[hybrid DFT (HSE06)] monoclinic ZrO2, Zr monovacancy (V(Zr)), charge -3, spin 1/2, about C1 symmetry, nucleus: Zr with 7 O at 2.07 to 2.25 Å, 3.2 Å from the atom with the most spin (remark: this charge is never the stable one; the isotropic part is numerically unsure by about 3 MHz; the isotropic part lacks core polarization): ⁹¹Zr isotropic hyperfine coupling constant = 2.13 MHz
[hybrid DFT (HSE06)] ordered Hf0.5Zr0.5O2 (Pc, No. 7), Hf monovacancy (V(Hf)), polar orthorhombic phase, Hf and Zr in alternate (001) planes, charge -1, spin 1/2, about C1 symmetry, nucleus: Zr with 7 O at 2.02 to 2.42 Å, 2.42 Å from the atom with the most spin (remark: the state is in doubt; the isotropic part is numerically unsure by about 3 MHz; the isotropic part lacks core polarization): ⁹¹Zr isotropic hyperfine coupling constant = 0.79 MHz